Computed values

- a Si dangling bond (backed by two Ge and one Si) with added Br near the interface of HfO2/SiO2 on Si0.75Ge0.25(001) strained to Si, 0.6 Å into the Si0.75Ge0.25 from interface 4, the lower (001) face of Si0.75Ge0.25 against SiO2: HSE06 (remark: one site in one model; the site was built around H, so may be tight; a lower structure may be missing; not checked against measurements) dissociation energy for release of a free Br atom, defect charge q = 0 in both initial and final states 2.21 eV, energy gain upon attaching an isolated bromine atom with the electron chemical potential at the VBM of Si0.75Ge0.25 2.21 eV, E_b vs. free Br atom (E_F = E_v + E_g/2 in Si0.75Ge0.25, > 0 if bound) 2.21 eV, E_b vs. free Br atom (E_F = E_c of Si0.75Ge0.25, > 0 if bound) 1.78 eV